{"compound": "amorphous InGaZnO4 of low density (4.75 g/cm³)", "system": "Ga atom (bonded to 4 O; 3.25 Å from the defect) at an O vacancy holding one H (charge +1; as H on metal; the missing O was bonded to 2 In and 1 Ga; nearest metals Ga at 1.8 Å, In at 2.3 Å, In at 2.4 Å, Ga at 3.3 Å and Zn at 3.4 Å)", "method": "HSE06 on r²SCAN geometries", "remark": "such values missed their lab check; a learned potential made the glass; the sign means little, as η is near 1", "C_Q(⁷¹Ga) [MHz]": -14.9}
{"compound": "hydroxylated (101) surface of α-cristobalite SiO2, 4.9 OH nm⁻², all single silanols", "system": "reaction O-Zr(NEtMe)3* + NH3 → O-Zr(NH2)(NEtMe)2* + HNEtMe (co-reactant's ligand exchange; following O-H* + Zr(NEtMe)4 → O-Zr(NEtMe)3* + HNEtMe; the grafted Zr is bonded to one O and one OH of the surface), 1.63 nm² surface cell", "method": "transition-state theory on r²SCAN+rVV10", "remark": "this method missed its lab check on barriers; a lower path may exist; the products lie above the transition state", "log10 of the rate coefficient in s⁻¹ for crossing the barrier out of the adsorbed state at 300 °C": 7.4, "log10 of the rate coefficient in s⁻¹ for crossing the barrier out of the adsorbed state at 400 °C": 8.2}
{"compound": "polar orthorhombic HfO2", "space_group": "Pca2_1", "system": "carbon at an interstitial site", "method": "G₀W₀@r²SCAN + r²SCAN relaxation energies", "remark": "a lower state may be missing; a charge may not be stable; the host's gap may be too narrow; not converged with the cell's size; not checked against measurements", "transition level ε(2+/1+) measured from the VBM [eV]": 3.38, "transition level ε(1+/0) measured from the VBM [eV]": 3.39}